Formula  Symmetry  Case  expt.  Theory  Remark  Result
trigonal ordered Ta<sub>0.5</sub>Nb<sub>0.5</sub>Co<sub>2</sub>  P-3m1, #164  -  -  DFT (r2SCAN)  -  net spin moment 1.19 μB/atom
tetragonal lead metastannate  P4/mbm, #127  -  PbSnO3 (phase not stated): density = 8.1 g/cm³  DFT (r2SCAN)  -  mass per unit volume 9.172 g/cc; average nearest-neighbor distance 2.177 Å; lattice parameter a 5.714 Å; c-axis lattice parameter 4.147 Å; ⟨d⟩ from the Pb site to its 8 NNs 2.751 Å
FeNi5  Cmmm  -  -  DFT (r2SCAN)  -  near-Fermi-level density of states (DOS, window half-width ≈ 0.2 eV) 0.700 states/eV per atom; electron spin polarization in an energy window around E<sub>F</sub> -58.20 %; max. atomic spin moment m<sub>s</sub> 3.090 μ_B
Nb6V5Ni  Immm  -  -  HISS  -  theoretical E<sub>g</sub> 0.00 eV
cubic Ni<sub>7</sub>Si  Fm-3m, #225  under uniaxial strain of +2.4% in the [111] direction  -  DFT (r2SCAN)  -  near-Fermi-level density of states (DOS, window half-width ≈ 0.2 eV) 0.908 states/eV per atom; electron spin polarization in an energy window around E<sub>F</sub> -59.19 %; max. atomic spin moment m<sub>s</sub> 0.794 μ_B
tetragonal ErIrSi<sub>3</sub>  I4mm, #107  under uniaxial strain of -1.6% in the [001] direction  -  DFT (PBEsol)  -  mean lateral strain ε<sub>lat</sub> 0.607 %
tetragonal NiPdSi  P4/nmm, #129  -  -  DFT (r2SCAN)  -  mass per unit volume 8.498 g/cc; average nearest-neighbor distance 2.320 Å; lattice parameter a 3.534 Å; c-axis lattice parameter 6.045 Å; ⟨d⟩ from the Pd site to its 13 NNs 2.774 Å
tetragonal BeCd<sub>3</sub>S<sub>4</sub>  I-42m, #121  -  -  hybrid DFT (HSE06)  -  theoretical smallest valence-to-conduction band gap at the same k-point 2.723 eV; directional harmonic mean hole mass ⟨1/m<sub>h</sub>*⟩⁻¹ 0.438 mₑ
trigonal Ga<sub>2</sub>MnRh<sub>3</sub>  P-3m1, #164  90° spiral spin structure  -  rev-vdW-DF2  -  max. atomic spin moment m<sub>s</sub> 3.570 μ_B
orthorhombic Bi<sub>2</sub>GeO<sub>5</sub>  Cmc2<sub>1</sub>, #36  biaxially strained by +3% in the (001) plane  -  DFT (PBEsol)  -  strain energy E<sub>s</sub> 13.34 meV atom⁻¹; average in-plane stress (tensile positive) 4.814 GPa
chalcopyrite CdGeAs2  I-42d  -3.6% biaxial strain in the (100) plane, other dimensions held  unstrained CdGeAs2 (chalcopyrite, I-42d): band gap = 0.54 eV  DFT (PBEsol)  doubtful: the gap is so narrow that the bands may be crossed or inverted  theoretical E<sub>g</sub> 0.03 eV
tetragonal CoInPd<sub>2</sub>  P4/mmm, #123  -  -  r2SCAN+rVV10  -  enthalpy of formation -0.28 eV atom⁻¹